DFT results

According to ωB97M-V/SMD//B3LYP-D4 with no outer waters, ligand substitution in aqueous medium ([Zr(OH)4(H2O)2] + C6H6O3 ⇄ [Zr(C6H5O3)(OH)3(H2O)] + 2 H2O) (ligand, in any protonation state: maltolate) (remark: not checked against measurements, and ωB97M-V/SMD's mean absolute error on binding constants is 9.3 log units) has a log_10 K (25 °C) of 8.5 and a standard molar Gibbs energy of reaction at 25 °C of -48.7 kJ mol⁻¹. At the r2SCAN+rVV10//rev-vdW-DF2 level, Al(CH3)3* dissociation into Al(CH3)2* and CH3* on Al-precovered Ru(10-15) (5.9 Al/nm²) (slab cell with a surface area of 1.35 nm²) (remark: the same calculation in rev-vdW-DF2 missed its lab check on clean surfaces' barriers; an adsorbed state may be short-lived; it may split as it lands; no saddle, as the path falls straight to the products; further bonds break past the saddle) shows an Ea along the proposed path (from the adsorbed reactant) of 0.10 eV. According to PBEsol on HSE06 geometries, technetium substituting for tin (TcSn) in rutile SnO2 (charge +2, spin 1/2, about D2h symmetry, nucleus: Sn with 6 O at 2.04 to 2.17 Å, 3.76 Å from the atom with the most spin, mean of 4 alike) has a Voronoi spin population of the atom of 0.003 electrons. According to r2SCAN+rVV10, a surface O atom (bonded to 2 Al, and to Ta of the adsorbate; 0.1 Å above the adsorbate-free surface's top heavy atom; one of 2 alike) beside the adsorbed product of the step O-H* + O-TaCl4* → (O)2TaCl3* + HCl (earlier: TaCl5 binds at O-H and loses Cl as HCl) on hydroxylated α-Al2O3(0001) (15.3 bridging OH/nm²) (θ = 0.73 nm⁻²) (remark: the product may have lower forms) has a shortest O–Al bond of 1.83 Å, a longest O–Al bond of 2.09 Å and a surface–adsorbate O–Ta bond length of 1.88 Å. At the DFT (r2SCAN) level, a Ga atom (bonded to 4 O; 3.90 Å from the defect) at an O vacancy holding one H (charge -1; as H on metal; the missing O was bonded to 1 Ga and 2 Zn; nearest metals Zn at 1.3 Å, Zn at 2.0 Å, Ga at 2.7 Å, Ga at 3.2 Å and Ga at 3.4 Å) in amorphous Ga-Zn-O with Ga:Zn = 1:2 (remark: such values missed their lab check; a learned potential made the glass; metals trap two of the electrons, and in HSE06 such forms are almost never as stable as charge +1) shows a ⁷¹Ga QCC (C_Q) of 10.2 MHz and an EFG tensor asymmetry of 0.87. According to DFT (r2SCAN), VSi2 (#180) (C40-type structure, fully relaxed shear deformation in the (0001)[-12-10] system) (remark: this method missed its lab check) has a τ_ideal (true shear stress, first peak) of 23.9 GPa and a theoretical shear strength normalised by the shear modulus of 0.164. At the PBEsol on HSE06 geometries level, molybdenum substituting for aluminum (MoAl) in w-AlN (q = +2, S = 1/2, approximate Cs symmetry) shows a N↑ − N↓ summed over all Al atoms of 0.09 electrons, a N↑ − N↓ summed over all Mo atoms of 0.70 electrons and a N↑ − N↓ summed over all N atoms of 0.21 electrons. At the DFT (r2SCAN) level, interstitial O at the Σ5 (310)[001] symmetric tilt grain boundary in bcc Mo (O boundary coverage Γ = 1/(0.31 nm²), extension normal to the boundary at 0 K with the in-plane lattice clamped, bicrystal with 52 sites, least width 5.2 Å and 13 Å between adjacent boundaries) (remark: not checked against measurements; a rearranged structure's, as it gave way in part first, so it may depend much on the loading steps; usually a few % past an instability) shows an ideal tensile strength (maximum normal stress) of 25.6 GPa. At the DFT (LDA) level, yttrium-doped wurtzite ZnO (12.5% of the cation sites) with 6.25% compensating cation vacancies (zero stress, single Zn39Y6O48 SQS, homogeneous polarization switching via the nonpolar h-BN-like phase) (remark: not checked against measurements; includes an atom's hop to another site) shows a barrier height for polarization switching of 122.5 meV per formula unit and an energy of the switched state relative to the initial state, with the dopant sites unchanged of 29.7 meV per formula unit. At the hybrid DFT (HSE06) level, an interstitial gold atom (Au_i) in MgO (#225) (minimum-energy geometry along the jump path) (remark: a rival form or path lies close; not checked against measurements) shows a lowest principal value of the elastic dipole tensor for q = -1, EF = E_VBM (positive = expansive) of 35.5 eV, a second-largest principal value of the elastic dipole tensor Pij at q = -1 with the Fermi level at the valence band edge (positive sign for expansion) of 51.1 eV and a maximum eigenvalue of the elastic dipole tensor Pij for q = -1 and EF = E_VBM (positive = expansive) of 55.6 eV. At the PW6B95-D3(BJ)//ωB97X-D3(BJ) level, the gas-phase protolysis Ti(N(CH3)2)3Cp + HI → Ti(N(CH3)2)3I + CpH (remark: the same calculation in ωB97M-V missed its lab check on activation energies; a far lower saddle may exist) shows an enthalpy barrier at 298 K with respect to the free reactants on the singlet potential energy surface of 92.5 kJ mol⁻¹. According to r2SCAN+rVV10//rev-vdW-DF2, the reaction CH3CH2I* → CH2CH2I* + H* on Ir(111) precovered with 3.1 acac per nm² (1.61 nm² cell, acac: acetylacetonate) (remark: the same calculation in rev-vdW-DF2 missed its lab check on clean surfaces' barriers; the layer rearranges into a higher form than its reference, and a lower one may exist; an adsorbed state may be short-lived; the layer rearranges into a lower form than its reference; the layer has a lower arrangement that the search missed; the barrier may be too high, as the path starts above the reactants' lowest state; the search may have missed a lower arrangement of the layer) has an activation energy of the reverse reaction from the separately adsorbed products of 1.53 eV. According to ωB97X-D3(BJ), the gas-phase oxidative addition Mo(CH2CHCH2)Cp(CO) + CH4 → MoH(CH2CHCH2)(CH3)Cp(CO) has a S(TS) − S(separated reactants) at 298 K and 1 bar on the singlet spin surface of -151.0 J/(mol K) and a ZPE contribution to ΔH‡ relative to the separated reactants on the singlet surface of 0.5 kJ mol⁻¹. At the PBEsol (partly with r2SCAN force constants) + T-matrix level, an interstitial zinc atom (Zn_i) in β-Si3N4 (#176) (electrically neutral) (remark: not checked against measurements; this method makes the pure crystal's conductivity far too high; rough, as an atom is too loosely held to be harmonic) shows a f_res,min from the phonon scattering phase shifts, sharp or broad resonance of 0.89 THz. According to rev-vdW-DF2//r2SCAN+rVV10, the etch step (*Ge)(*Si)SiCl2 + Cl(g) → (*Ge)SiCl3 + *Si• (Cl• breaking the Si-Si back bond; once the site has reacted with 1 Cl2; Ge in place of one of the site's Si neighbours) on Cl-Si(100) surface (2×1, 1 Cl on each dimer atom) (A_cell = 1.18 nm²) (remark: not checked against measurements; includes the strain of a crowded layer; without the halogen atom's spin-orbit coupling) has a reaction energy ΔE at the best site identified (product minus isolated reactants) of -2.42 eV. At the B3LYP-D4/C-PCM with 12 explicit outer waters level, [Hg(C3H4N2)2(H2O)2]2+ in water (seesaw, singlet, ligand bound by 2 ring N, protonated at ring N ×2; ligand, in any protonation state: pyrazole) shows an average Hg–N(ring) bond length of 2.077 Å, an average Hg–Ow bond distance of 2.599 Å, a no. of H-bonds donated to outer H₂O of 6 and a H-bond count with outer waters (solute as acceptor) of 2.